Computed values

Calculations on CaF6MgRb2 (Fm-3m, No. 225) (3 GPa) with GGA-PBEsol (remark: without LO-TO splitting) yield a top zone-centre optical mode of 506 cm-1.
Calculations on Ag2AuTi (I4/mmm, No. 139) with WC yield a calculated bandgap of 0.0 eV.